Calculations on Se4O9 (R-3) (-2% biaxial strain in the (0001) plane) with HSE06+D3(BJ) yield a calculated minimum direct band gap of 3.584 eV.

With WC, we obtain for CsRb3Te2 (P-4m2) a C13 of 8.10 GPa, a C33 of 20.02 GPa, a C44 of 4.66 GPa, a VRH Poisson's ratio of 0.313, a polycrystalline longitudinal sound velocity of 2.353 km/s and a polycrystalline transverse sound velocity of 1.229 km/s.